Calculated properties

According to DFT-r2SCAN, a neutral La vacancy in La2Ni4P3 [I-4m2] (36-atom cell) has a mean outward shift of the defect site's first shell of neighbours of -0.046 Å and a largest shift of a host atom of 0.071 Å.

According to DFT-r2SCAN, neutral Cu on the Pd site (next to 6 Cu, 3 In and 3 Pd) in Pd₄Cu₃In₂ [No. 12] (36-atom cell) has a mean outward shift of the defect site's first shell of neighbours of -0.033 Å and a largest shift of a host atom of 0.078 Å.

At the DFT-r2SCAN level, a neutral Ge vacancy (next to 1 Ge and 3 Si) in Ge₄Si₃C₃ [No. 8] (30-atom cell) (remark: doubtful: the cell's symmetry or starting geometry may have kept it from a lower structure) shows a mean outward shift of the defect site's first shell of neighbours of -0.461 Å and a largest shift of a host atom of 1.000 Å.

At the DFT-r2SCAN level, a neutral Ga vacancy (site 7 of 7) in InGa₇PSb₇ [No. 8] (32-atom cell) shows a mean outward shift of the defect site's first shell of neighbours of -0.245 Å and a largest shift of a host atom of 0.307 Å.

At the DFT-r2SCAN level, a neutral Sb vacancy in Sr₄Sb₃ [No. 220] (28-atom cell) shows a mean outward shift of the defect site's first shell of neighbours of 0.225 Å and a largest shift of a host atom of 0.290 Å.

According to DFT-r2SCAN, neutral Ir on the Na site in NaCaIrH₆ [No. 216] (72-atom cell) has a mean outward shift of the defect site's first shell of neighbours of 0.022 Å and a largest shift of a host atom of 0.147 Å.

According to DFT-r2SCAN, neutral Te on the Se site (site 1 of 3) in Cd₄Hg₂Se₃Te₃ [No. 156] (36-atom cell) has a mean outward shift of the defect site's first shell of neighbours of 0.131 Å and a largest shift of a host atom of 0.149 Å.

At the DFT-r2SCAN level, a neutral Ta vacancy in Ti₂TaB₆ [No. 162] (54-atom cell) shows a mean outward shift of the defect site's first shell of neighbours of -0.051 Å and a largest shift of a host atom of 0.054 Å.

At the DFT-r2SCAN level, neutral Sn on the Ag site in Au₉Ag₂Sn [No. 123] (24-atom cell) shows a mean outward shift of the defect site's first shell of neighbours of 0.029 Å and a largest shift of a host atom of 0.053 Å.

At the DFT-r2SCAN level, a neutral In-on-Pt antisite in SrMg2PtIn [I4mm] (25-atom cell) shows a mean outward shift of the defect site's first shell of neighbours of 0.165 Å and a largest shift of a host atom of 0.181 Å.

According to DFT-HSE06, a neutral O vacancy (3-fold site) in Sr₂Sc₂O₅ [No. 12] (36-atom cell) has a mean outward shift of the defect site's first shell of neighbours of 0.039 Å and a largest shift of a host atom of 0.103 Å.

At the DFT-r2SCAN level, neutral Rh on the Cu site in Rh₃Cu [No. 187] (36-atom cell) shows a mean outward shift of the defect site's first shell of neighbours of 0.014 Å and a largest shift of a host atom of 0.022 Å.

At the DFT-PBEsol level, a neutral Mn vacancy in ZrMnRh₂ [No. 123] (32-atom cell) (remark: not the ground state) shows a mean outward shift of the defect site's first shell of neighbours of -0.027 Å and a largest shift of a host atom of 0.164 Å.

According to r2SCAN+D3(BJ), a neutral I vacancy in paraelectric SbSI (24-atom cell) has a mean outward shift of the defect site's first shell of neighbours of -0.128 Å and a largest shift of a host atom of 0.195 Å.

At the DFT-r2SCAN level, a neutral Ba vacancy (7-fold site) in Ba₂AgCu [No. 2] (32-atom cell) shows a mean outward shift of the defect site's first shell of neighbours of 0.090 Å and a largest shift of a host atom of 0.277 Å.

According to DFT-r2SCAN, a neutral S vacancy (site 1 of 2) in La₄PtSeS₂ [No. 10] (32-atom cell) has a mean outward shift of the defect site's first shell of neighbours of 0.004 Å and a largest shift of a host atom of 0.047 Å.